Cr adatom on suspended single-layer 1H-MoS$_{2}$ with a single Nb_Mo substitution, adsorption geometry, 81-atom sheet under periodic boundary conditions by r²SCAN+rVV10 => E$_{HOMO}$ vs. vacuum level on the side with the atom -5.23 eV, LUMO level, with the atom-side vacuum level as zero -3.96 eV
single Au atom on Se-deficient freestanding monolayer 1T-PtSe$_{2}$, with a closest pair of Se atoms removed from the top and bottom surfaces, adsorption geometry, 46-atom sheet under periodic boundary conditions by r²SCAN+rVV10 => E$_{HOMO}$ vs. vacuum level on the side with the atom -5.07 eV, LUMO level, with the atom-side vacuum level as zero -4.55 eV
one Sb atom on free-standing monolayer 1T-HfSe2 with one Se vacancy in the upper face, where it lands from above, in a periodic sheet of 47 atoms by HSE06+rVV10 on r²SCAN+rVV10 geometries (remark: the spin state depends on the k-mesh) => E$_{HOMO}$ vs. vacuum level on the side with the atom -5.73 eV, LUMO level, with the atom-side vacuum level as zero -5.18 eV
single Fe atom on free-standing ML 1H-WS$_{2}$ with a pair of nearest-neighbour vacant S columns, adsorption geometry, 77-atom sheet under periodic boundary conditions by r²SCAN+rVV10 => E$_{HOMO}$ vs. vacuum level on the side with the atom -5.23 eV, LUMO level, with the atom-side vacuum level as zero -4.73 eV
single Ta adatom on suspended single-layer 1H-MoS$_{2}$ in which one vertical S pair is replaced by O, adsorption geometry, 81-atom sheet under periodic boundary conditions by HSE06+rVV10 on r²SCAN+rVV10 geometries => E$_{HOMO}$ vs. vacuum level on the side with the atom -4.85 eV, LUMO level, with the atom-side vacuum level as zero -4.11 eV
isolated Co atom on free-standing monolayer h-BN with a 55-77 Stone-Wales defect, landing site when arriving from above, periodic 72-atom sheet by HSE06+rVV10 on r²SCAN+rVV10 geometries (remark: the atom heals the defect) => E$_{HOMO}$ vs. vacuum level on the side with the atom -4.26 eV, LUMO level, with the atom-side vacuum level as zero -1.97 eV
one Sc atom on a free-standing trigonal-prismatic (1H) WSe$_{2}$ monolayer lacking one Se atom in the upper face and the Se atom directly beneath it, adsorption geometry, 79-atom sheet under periodic boundary conditions by r²SCAN+rVV10 => E$_{HOMO}$ vs. vacuum level on the side with the atom -4.49 eV, LUMO level, with the atom-side vacuum level as zero -3.78 eV
single Ir adatom on a free-standing pristine 1T-PtSe$_{2}$ monolayer, adsorption geometry, 48-atom sheet under periodic boundary conditions by HSE06+rVV10 on r²SCAN+rVV10 geometries => E$_{HOMO}$ vs. vacuum level on the side with the atom -5.57 eV, LUMO level, with the atom-side vacuum level as zero -4.97 eV
single Pb adatom on a free-standing pristine 1T-HfS$_{2}$ monolayer, adsorption geometry, 48-atom sheet under periodic boundary conditions by HSE06+rVV10 on r²SCAN+rVV10 geometries (remark: the spin state depends on the k-mesh) => E$_{HOMO}$ vs. vacuum level on the side with the atom -4.43 eV, LUMO level, with the atom-side vacuum level as zero -4.16 eV
one Ru atom on a perfect InSe monolayer without a substrate, adsorption geometry, 64-atom sheet under periodic boundary conditions by HSE06+rVV10 on r²SCAN+rVV10 geometries (remark: the spin state depends on the k-mesh) => E$_{HOMO}$ vs. vacuum level on the side with the atom -4.21 eV, LUMO level, with the atom-side vacuum level as zero -3.97 eV
one Cs atom on free-standing monolayer 1H-MoSe2 with one Se vacancy in the upper face, where it lands from above, in a periodic sheet of 80 atoms by r²SCAN+rVV10 => E$_{HOMO}$ vs. vacuum level on the side with the atom -4.22 eV, LUMO level, with the atom-side vacuum level as zero -3.58 eV
single Rh adatom on a free-standing pristine 1H-MoTe$_{2}$ monolayer, adsorption geometry, 63-atom sheet under periodic boundary conditions by r²SCAN+rVV10 => E$_{HOMO}$ vs. vacuum level on the side with the atom -4.81 eV, LUMO level, with the atom-side vacuum level as zero -4.52 eV
one In atom on suspended single-layer 1H-WSe$_{2}$ containing one W vacancy, landing site when arriving from above, periodic 80-atom sheet by HSE06+rVV10 on r²SCAN+rVV10 geometries => E$_{HOMO}$ vs. vacuum level on the side with the atom -5.09 eV, LUMO level, with the atom-side vacuum level as zero -4.37 eV
one Pd atom on unsupported 1H-MoS$_{2}$ monolayer at 2% biaxial tensile strain with a closest pair of S vacancies split between the two faces, adsorption geometry, 79-atom sheet under periodic boundary conditions by HSE06+rVV10 on r²SCAN+rVV10 geometries => E$_{HOMO}$ vs. vacuum level on the side with the atom -6.11 eV, LUMO level, with the atom-side vacuum level as zero -4.65 eV
Al adatom on freestanding h-BN monolayer with a B vacancy, biaxially stretched by 4%, adsorption geometry, 71-atom sheet under periodic boundary conditions by r²SCAN+rVV10 => E$_{HOMO}$ vs. vacuum level on the side with the atom -6.12 eV, LUMO level, with the atom-side vacuum level as zero -1.10 eV
one Mn atom on suspended single-layer h-BN with a double vacancy, adsorption geometry, 70-atom sheet under periodic boundary conditions by r²SCAN+rVV10 => E$_{HOMO}$ vs. vacuum level on the side with the atom -4.87 eV, LUMO level, with the atom-side vacuum level as zero -3.22 eV
one Ir atom on suspended single-layer h-BN with a double vacancy, adsorption geometry, 70-atom sheet under periodic boundary conditions by r²SCAN+rVV10 => E$_{HOMO}$ vs. vacuum level on the side with the atom -5.04 eV, LUMO level, with the atom-side vacuum level as zero -4.08 eV
Co adatom on free-standing 1H-WS$_{2}$ monolayer with a WS_3 vacancy cut from the upper face, one W removed with three of its S neighbours, landing site when arriving from above, periodic 77-atom sheet by HSE06+rVV10 on r²SCAN+rVV10 geometries => E$_{HOMO}$ vs. vacuum level on the side with the atom -5.92 eV, LUMO level, with the atom-side vacuum level as zero -5.32 eV
free-standing monolayer h-BN with a divacancy, 2D periodic supercell with 70 atoms by HSE06+rVV10 on r²SCAN+rVV10 geometries => top filled electronic level, measured from the vacuum level -6.59 eV, absolute LUMO level on the vacuum scale -4.02 eV
single Li atom on unsupported pristine trigonal-prismatic (1H) monolayer MoS$_{2}$ at 2% equibiaxial tensile strain, adsorption geometry, 81-atom sheet under periodic boundary conditions by HSE06+rVV10 on r²SCAN+rVV10 geometries (remark: the spin state depends on the k-mesh) => E$_{HOMO}$ vs. vacuum level on the side with the atom -4.48 eV, LUMO level, with the atom-side vacuum level as zero -4.17 eV
lone rhenium atom on a free-standing one-layer 1H-WS$_{2}$ membrane with one missing S atom in the top face, landing site when arriving from above, periodic 80-atom sheet by r²SCAN+rVV10 => E$_{HOMO}$ vs. vacuum level on the side with the atom -5.48 eV, LUMO level, with the atom-side vacuum level as zero -3.82 eV
free-standing monolayer 1H-MoSe2 with two neighbouring empty Se columns, 2D periodic supercell with 77 atoms by HSE06+rVV10 on r²SCAN+rVV10 geometries => top filled electronic level, measured from the vacuum level -5.70 eV, absolute LUMO level on the vacuum scale -4.52 eV
single Sn atom on S-deficient freestanding monolayer 1T-SnS$_{2}$, with a closest pair of S atoms removed from the top and bottom surfaces, adsorption geometry, 46-atom sheet under periodic boundary conditions by r²SCAN+rVV10 => E$_{HOMO}$ vs. vacuum level on the side with the atom -5.75 eV, LUMO level, with the atom-side vacuum level as zero -4.73 eV
isolated Ga atom on free-standing monolayer h-BN with a 55-77 Stone-Wales defect, landing site when arriving from above, periodic 72-atom sheet by r²SCAN+rVV10 (remark: the atom heals the defect) => E$_{HOMO}$ vs. vacuum level on the side with the atom -3.53 eV, LUMO level, with the atom-side vacuum level as zero -2.54 eV
one Ga atom on a perfect InSe monolayer without a substrate, adsorption geometry, 64-atom sheet under periodic boundary conditions by r²SCAN+rVV10 (remark: the spin state depends on the k-mesh) => E$_{HOMO}$ vs. vacuum level on the side with the atom -3.95 eV, LUMO level, with the atom-side vacuum level as zero -3.89 eV
Ni/GaS monolayer with one upper-face S monovacancy (one Ni atom, no substrate), landing site when arriving from above, periodic 63-atom sheet by r²SCAN+rVV10 => E$_{HOMO}$ vs. vacuum level on the side with the atom -6.22 eV, LUMO level, with the atom-side vacuum level as zero -3.91 eV
single Al atom on freestanding 1T-PtSe$_{2}$ monolayer with one Se vacancy in the top Se layer, landing site when arriving from above, periodic 47-atom sheet by r²SCAN+rVV10 => E$_{HOMO}$ vs. vacuum level on the side with the atom -5.23 eV, LUMO level, with the atom-side vacuum level as zero -5.17 eV
one Mg atom on suspended single-layer h-BN with a double vacancy, adsorption geometry, 70-atom sheet under periodic boundary conditions by HSE06+rVV10 on r²SCAN+rVV10 geometries => E$_{HOMO}$ vs. vacuum level on the side with the atom -5.99 eV, LUMO level, with the atom-side vacuum level as zero -2.31 eV
isolated Ta atom on free-standing monolayer h-BN with a 55-77 Stone-Wales defect, landing site when arriving from above, periodic 72-atom sheet by r²SCAN+rVV10 (remark: the atom heals the defect) => E$_{HOMO}$ vs. vacuum level on the side with the atom -3.80 eV, LUMO level, with the atom-side vacuum level as zero -2.66 eV
Al adatom on free-standing 1H-WS$_{2}$ monolayer with a WS_6 vacancy, one W removed with all six nearest S, adsorption geometry, 74-atom sheet under periodic boundary conditions by r²SCAN+rVV10 => E$_{HOMO}$ vs. vacuum level on the side with the atom -5.76 eV, LUMO level, with the atom-side vacuum level as zero -5.43 eV
one Hf atom on free-standing monolayer 1H-MoSe2 with a vacancy of one Mo and three of its Se neighbours (cut from the upper face), where it lands from above, in a periodic sheet of 77 atoms by r²SCAN+rVV10 => E$_{HOMO}$ vs. vacuum level on the side with the atom -5.52 eV, LUMO level, with the atom-side vacuum level as zero -5.15 eV
one In atom on a perfect hexagonal SiO$_{2}$ bilayer sheet without a substrate, adsorption geometry, 84-atom sheet under periodic boundary conditions by r²SCAN+rVV10 => E$_{HOMO}$ vs. vacuum level on the side with the atom -2.99 eV, LUMO level, with the atom-side vacuum level as zero -2.49 eV